{"compound": "CH2C(O)O on Mo(111)", "method": "rev-vdW-DF2", "shortest C–Mo bond length between adsorbate and surface [angstrom]": 2.34, "shortest O–Mo bond length between adsorbate and surface [angstrom]": 2.04, "C–H bond length in the adsorbate [angstrom]": 1.10, "d(C–C) in the adsorbate [angstrom]": 1.46, "C–O bond length in the adsorbate [angstrom]": 1.32}
{"compound": "gaseous MoH(O)(OSi(NH2)3)Br2", "method": "ωB97X-D3(BJ)", "dipole moment μ [D]": 5.69}
{"compound": "amorphous InGaZnO4 with an areal OH density of 6.9 groups/nm²", "system": "reaction O-H* + Si(OEt)4 → O-Si(OEt)3* + EtOH (first ligand exchange), lateral cell area of 1.16 nm²", "method": "HSE06-D3(BJ)//r2SCAN+rVV10", "remark": "r2SCAN+rVV10 missed its lab check on barriers; a more strongly bound state lies off this path; one patch of a glass that a learned potential made", "activation barrier from the adsorbed state [eV]": 0.69}
{"compound": "Ge–Si bond cleavage in Ge(SiH3)3-SiH3 (a cluster model of SiGe) by HF2⁻ in aqueous solution", "system": "3 additional explicit water molecules, 1 M etchant, direct pathway without adduct formation", "method": "ωB97M-V/C-PCM//B3LYP-D4", "remark": "this method missed its lab check; ωB97M-V's barriers for Ge and SiGe are far above those from measured etch rates", "Gibbs energy of activation at 25 °C taken as the largest increase from the reactants or any preceding minimum [kJ/mol]": 185.1, "log10 of the per-bond transition state theory rate in s⁻¹ at 25 °C in 1 M etchant": -19.6}